Simulation summary

## ZnTe (P6422), +2.25% shear strain between [0001] and [1-100]
bond-order (force field) results
remark: doubtful: it relaxed to a cell whose proportions differ from the given one's by over 8%
lowest optical-branch frequency at the BZ center (negative for an imaginary mode): 35.20 cm^-1

## LaAcK2Te4 (P2/m)
MACE-MPA-0 (machine-learned potential) results
lowest optical-branch frequency at the BZ center (negative for an imaginary mode): 41.11 cm^-1